DFT results

[MEAM (force field)] FeCoNi2 (P4/mmm), +2% biaxial strain in the (001) plane: volume = 11.5 Å3/atom